The (001) facet of monoclinic SnHfO₄ (P2/c) (10.5 Å film) was studied in DFT-LDA, where its E_vac − E_CBM equals 4.69 eV.
The (11-20) surface of Sn3P4 (R-3m) (8.2 Å film) was studied in AM05 (remark: doubtful: it includes the strain energy of another functional's geometry), where its surface energy σ equals 0.44 J/m².
Eu substituting for La in La2Zr2O7 (Fd-3m) (1 in 8) was studied in HSE06 hybrid DFT (remark: doubtful), where its calculated largest energy gap near the Fermi level equals 3.160 eV.
Within SevenNet-0 (machine-learned potential), Hf substituting for Cu in PtCu3 (Pm-3m) (1 in 24) is found to have a substitution energy of -1.70 eV.
Ga-site Sn in L12 Ga₃Sc (Pm3̄m) (1 in 24) was studied in r2SCAN meta-GGA (remark: doubtful), where its density of states within about 0.4 eV of the Fermi energy equals 0.329 states/eV per atom.
Within DFT (PBEsol), Si-site Ni in X1-Lu₂SiO₅ (1 in 4) is found to have a total magnetic moment per cell of 2 μ_B and a largest on-site spin moment of 1.053 μ_B.
Within vdW-DF3-opt1, a (100)-cut slab of NbRb₂O₃F (about 10 Å thick) is found to have a calculated energy gap of 0.55 eV.
In-site Sn in trigonal Ga₅InS₆ (P3m1) (1 in 4) was studied in r²SCAN+D3(BJ), where its substitution energy equals 1.73 eV.
Within rVV10, a neutral Cu-on-Te antisite defect in tetragonal Bi₂Cu₂YTe₂O₄ (I4/mmm) (33-atom cell, from the pure elements) is found to have a defect formation energy of 2.02 eV.
Within HSEsol, monoclinic FeNi (P2/m) is found to have a calculated energy gap of 0.00 eV.
The (010) facet of monoclinic Hf₂Y₂N₃ (C2/m) (6.7 Å film) was studied in r2SCAN meta-GGA, where its surface energy σ equals 1.99 J/m².
Ti-site Sb in trigonal SnTiSe₄ (P3̄m1) (1 in 6) was studied in DFT-LDA (remark: doubtful: it includes the strain energy of another functional's geometry), where its substitution energy equals 2.76 eV.
hexagonal Al₂Pd₃Ca (P6/mmm) was studied in DFT (PBEsol) (remark: doubtful), where its density of states within about 0.4 eV of the Fermi energy equals 0.280 states/eV per atom.
triclinic Ga₈PGeAs₅Sb (P1) (far pair) was studied in SG4, where its calculated E_gap (HOMO-LUMO) equals 0.000 eV.
Within HSE06 hybrid DFT, a neutral vacant Si site (site 7 of 7) in monoclinic SnSi₇C₂ (Cm) (30-atom cell) is found to have a density of states within about 0.4 eV of the Fermi energy of 0.043 states/eV per atom.
monoclinic TaSr₂N₃ (C2/c) was studied in r2SCAN meta-GGA, where its calculated smallest valence-to-conduction band gap at the same k-point equals 2.930 eV.